With HSE06, we obtain for C_O + F near the interface of amorphous HfO2 on amorphous In2O3 (6.4 angstroms inside the In2O3 (amorphous) from interface 1) (remark: one site in one model; includes a wider rearrangement of the stack; an unsure charge correction; not checked against measurements) a binding energy versus interstitial F 5.8 Å into amorphous In2O3, positive if bound, p-type limit with E_F at the a-In2O3 VBM of -4.42 eV, a F dissociation energy to interstitial F 5.8 Å into a-In2O3, E_F at mid-gap of a-In2O3 of -2.38 eV and an E_b(F) referenced to F interstitial 5.8 Å inside a-In2O3, bound > 0, E_F = E_C of a-In2O3 of -1.77 eV.